First-principles data

- tetragonal PtCuZn2 intermetallic (I4/mmm): r2SCAN energy of formation -0.4 eV/atom
- rhombohedral BiFe(BO3)2 (R-3): r2SCAN+U bulk modulus 159 GPa
- tetragonal TiCoGa4Al intermetallic (P4/mmm): BEEF-vdW volume 16 Å³/atom
- Se3S (C2), (11-2) surface: r2SCAN+rVV10 surface energy 0.2 J/m2
- rhombohedral RbTe2Se (R3m): r2SCAN+rVV10 density 4.95 g/cm³, energy above competing phases 240 meV/atom, cohesive energy 2.52 eV/atom, states at Fermi level 0.67 per eV per atom
- tetragonal MgIn2Te4 (magnesium indium telluride) (I-4), interstitial Ag atom: r2SCAN+rVV10 volume that one added Ag atom takes up 27.7 Å³, change of the cell's net moment with one Ag atom added 0.00 μB
- CeSi (I41/amd): r2SCAN energy of formation -0.7 eV/atom
- orthorhombic lanthanum actinium gallium nitride (LaAc2GaN3) (Cmc21): r2SCAN energy of formation -1.2 eV/atom
- monoclinic magnesium hafnium tantalum nitride (Mg3Hf2Ta2N8) (C2/m): HSE06 volume 12 Å³/atom
- rhombohedral CsIO3 (caesium iodate) (R3m): r2SCAN net moment 0.0 μB/atom
- orthorhombic molybdenum nitride (Mo4N3) (Imm2), (011) facet: r2SCAN+rVV10 surface energy 2.7 J/m2
- LiAlC (P63mc): r2SCAN volume 10 Å³/atom